Simulation summary

According to HSE06, Zn-site Mg (Mg_Zn) (next to 4 Se) in trigonal ordered Hg0.25Zn0.75Se0.5Te0.5 (P3m1) (1-in-12 replacement) has a computed widest gap near the Fermi level of 0.616 eV and a computed gap between filled and empty levels of 0.616 eV.
According to r2SCAN+SOC, Zn-site Li (Li_Zn) (next to 2 Sc, 2 Y and 10 Zn) in tetragonal YScZn6 (P4/mmm) (1-in-24 replacement) has a density of states within about 0.4 eV of the Fermi level of 0.271 states/eV per atom.
According to PET-OMat-S (machine-learned potential), IrGa4Al (I4/mcm) has an elastic constant C44 of 23.55 GPa and a Poisson's ratio (Hill average) of 0.310.
According to r2SCAN, a neutral Ta-on-Mo antisite defect (Ta_Mo) in monoclinic TaNbMoP3 (Cm) (simulation box of 36 atoms) has a mean outward shift of the defect site's first shell of neighbours of 0.023 Å and a largest shift of a host atom of 0.025 Å.